Calculated properties

crystal; space group; theory; shear modulus μ [GPa]; Young's modulus [GPa]
pretulite (ScPO4); -; DFT-r2SCAN; 88; 226
NbVO4; P21/c; r2SCAN+U; 102; 264
V4O7; P-1; DFT-r2SCAN; 88; 232
Zr5CdPb3; P6_3/mcm; DFT-r2SCAN; 56; 143
Mn2Sn3O8; P6_3mc; DFT-r2SCAN; 48; 129
LaBi3Ni4O12; P1; DFT-r2SCAN; 73; 190
MgCu4In; F-43m; DFT-r2SCAN; 39; 104
YFe2Al2B; P4/mmm; DFT-r2SCAN; 87.4; 207